{"compound": "AgCuIn2Bi2", "space_group": "#22", "method": "HSEsol", "D(E) averaged from about 0.2 eV below to about 0.2 eV above EF [states/eV per atom]": 0.344}
{"compound": "La4Zn3Ga", "space_group": "#166", "method": "DFT-HSE06", "D(E) averaged from about 0.2 eV below to about 0.2 eV above EF [states/eV per atom]": 0.876}
{"compound": "Fe2Pd6Ag", "space_group": "C2/m", "method": "DFT-PBEsol", "D(E) averaged from about 0.2 eV below to about 0.2 eV above EF [states/eV per atom]": 0.698, "spin polarization around the Fermi energy [%]": -53.33, "VRH shear modulus G [GPa]": 61.39, "Young's modulus E in the Hill approximation [GPa]": 165.8, "maximum site-projected spin moment [Bohr magnetons]": 3.146, "ν_VRH": 0.350}
{"compound": "(001)-oriented NiSb2 surface", "space_group": "#205", "system": "12.4 Å thick layer", "method": "BEEF-vdW", "D(E) averaged from about 0.2 eV below to about 0.2 eV above EF [states/eV per atom]": 0.424}
{"compound": "Sr3Ga4", "space_group": "Immm", "system": "(010) surface, 4.7 Å film", "method": "DFT-PBEsol", "remark": "doubtful: the average over energy may be far from the value at the Fermi level itself, and can even change the other way", "D(E) averaged from about 0.2 eV below to about 0.2 eV above EF [states/eV per atom]": 0.459}
{"compound": "(010)-oriented Pd3Ag2Sn surface", "space_group": "#65", "system": "6.1 Å thick layer", "method": "r2SCAN+SOC", "D(E) averaged from about 0.2 eV below to about 0.2 eV above EF [states/eV per atom]": 0.286}
{"compound": "(110)-oriented RhPt surface", "space_group": "#141", "system": "9.5 Å thick layer", "method": "DFT-HSE06", "D(E) averaged from about 0.2 eV below to about 0.2 eV above EF [states/eV per atom]": 0.964}
{"compound": "(001)-oriented Y5SnS4 surface", "space_group": "#87", "system": "11.2 Å thick layer", "method": "HSE12s", "D(E) averaged from about 0.2 eV below to about 0.2 eV above EF [states/eV per atom]": 0.279}
{"compound": "(11-20)-oriented ordered HfSb0.5As0.25P0.25 surface", "space_group": "#164", "system": "5.7 Å thick layer", "method": "HISS", "D(E) averaged from about 0.2 eV below to about 0.2 eV above EF [states/eV per atom]": 0.234}
{"compound": "NbRhAl2", "system": "(110) thin film, ca. 8 Å thick, in the ordered crystal's own setting, outermost Al sites occupied by Cu", "method": "BLYP", "D(E) averaged from about 0.2 eV below to about 0.2 eV above EF [states/eV per atom]": 0.863}
{"compound": "AuAl", "space_group": "#140", "method": "MVS", "D(E) averaged from about 0.2 eV below to about 0.2 eV above EF [states/eV per atom]": 0.281}
{"compound": "(101)-oriented Ag3Cu2 surface", "space_group": "#123", "system": "11.1 Å thick layer", "method": "mBEEF", "D(E) averaged from about 0.2 eV below to about 0.2 eV above EF [states/eV per atom]": 0.282}